{"formula": "cubic Cs4Ga4Sn12Ge7", "sg": "P-43n", "case": "temperature: 300", "xc": "Boltzmann equation in PET-MAD, on a structure that the potential relaxed and DFT didn't", "coherence (tunnelling) conductivity normalised to total κL at 300 K (BTE, MLIP force constants) [%]": 22.18, "MLIP-BTE ratio of four-phonon to total scattering for heat-conducting modes at T = 300 K [%]": 11.7, "phonon mean-free-path at a normalised accumulated thermal conductivity of 0.5 at 300 K (Peierls–Boltzmann equation, ML interatomic potential) [nm]": 50.6, "lattice thermal conductivity along the a axis at 300 K from the Boltzmann transport equation with a machine learning interatomic potential [W/mK]": 0.92, "BTE-calculated LTC along the b axis at 300 K using a machine-learning force field (MLFF) [W/mK]": 0.92, "lattice contribution to the c-axis thermal conductivity at 300 K from Boltzmann transport theory with a machine learning potential (MLP) [W/mK]": 0.92}